DFT results

crystal, space group, case, method, remark, result
TaC, "Fm-3m, #225", [110] tensile deformation with full transverse and shear relaxation, r2SCAN, -, "min. phonon freq. (7.5% tensile strain, small-supercell q-points, excl. Γ acoustic modes, imaginary if < 0) 0.34 THz"
HfS2, "P-3m1, #164", "1T, (0001)[1-100] shear, other stresses relaxed", r2SCAN+rVV10, "the indices depend on the axes' setting, which may be turned 180° about c from the usual one", "lowest phonon frequency at 7% shear strain (small-supercell wavevectors, translational modes excluded, negative if imaginary) 1.51 THz"
ZrAl3, "I4/mmm, #139", "D0₂₃ structure, (010)[100] shear, all other stresses relaxed", r2SCAN, -, "lowest phonon frequency at 24.5% shear strain (small-supercell wavevectors, translational modes excluded, negative if imaginary) -0.69 THz"
P, "Cmce, #64", "A17 structure with a shortest and b longest, pulled along [010], remaining stresses zero", r2SCAN+rVV10, -, "min. phonon freq. (5% tensile strain, small-supercell q-points, excl. Γ acoustic modes, imaginary if < 0) 0.39 THz"